Simulation summary

[SOGGA] magnesium mercury zinc sulfide MgHg2Zn2S5 (C222_1, orthorhombic): formation energy = -0.6 eV/atom
[PBEsol] YNaGe2S4 (P2/m, monoclinic): formation energy = -1.0 eV/atom
[r2SCAN] SrZnSSe (R3m, rhombohedral): formation energy = -1.4 eV/atom
[r2SCAN] MnFe7 (Im-3m) (remark: doubtful): formation energy = 0.1 eV/atom
[r2SCAN] barium tin oxide BaSn2O3 (C2/c, monoclinic): formation energy = -2.0 eV/atom
[HSE06] delta-U2Ti: formation energy = -0.1 eV/atom
[r2SCAN] Pd2Cu5 (C2/c): formation energy = -0.1 eV/atom
[r2SCAN+rVV10] lead tin oxide PbSnO2 (Pmmn, orthorhombic): formation energy = -1.1 eV/atom
[HSE06] W4AlGeC2 (P-6m2, hexagonal): formation energy = 0.1 eV/atom
[RPA@r2SCAN] Si2CGe (C2/m, monoclinic) (remark: doubtful: a label or description may not fit the structure that was computed): formation energy = 1.1 eV/atom
[HSE06] RuNi2Pt2Pd (P4/mmm) (remark: doubtful: it includes the strain energy of another functional's geometry): formation energy = -0.1 eV/atom
[MACE-MPA-0 (machine-learned potential)] sodium lithium uranium oxide Na2Li4UO6 (P-3m1, trigonal): formation energy = -2.3 eV/atom
[PBEsol] Fe-Pt-Ni compound Fe4PtNi3 (C2/m, monoclinic): formation energy = -0.1 eV/atom
[LAK] Hf-Ta compound Hf5Ta (P-62m, hexagonal) (remark: doubtful: it includes the strain energy of another functional's geometry): formation energy = 0.1 eV/atom
[rVV10] Ta-W-Al compound Ta5W4Al (P4/mmm, tetragonal) (remark: doubtful: it includes the strain energy of another functional's geometry): formation energy = -0.1 eV/atom
[PBEsol] PbBiAsS5 (P-1, triclinic): formation energy = -0.3 eV/atom
[HSE06] Sc4AuNi2Zn (R-3m): formation energy = -0.5 eV/atom
[PBEsol] Mg2Co10As3P (C2): formation energy = -0.2 eV/atom
[r2SCAN-L] lead cadmium selenide PbCd4Se5 (I-4, tetragonal): formation energy = -0.6 eV/atom
[MACE-MPA-0 (machine-learned potential)] Ti-Cu-Ni compound Ti5CuNi2 (P4_2/mmc, tetragonal): formation energy = -0.2 eV/atom
[PET-OMat-S (machine-learned potential)] rhodium arsenide RhAs (P6_3/mmc, hexagonal): formation energy = -0.4 eV/atom
[SevenNet-l3i5 (machine-learned potential)] cadmium lead sulfide Cd2PbS3 (I4/mmm, tetragonal): formation energy = -0.5 eV/atom
[r2SCAN+rVV10] NbPt4S6Se4 (P3m1): formation energy = -0.6 eV/atom
[optPBE-vdW] Y-Ag-Cu-Cd compound YAgCuCd (F-43m, cubic): formation energy = -0.3 eV/atom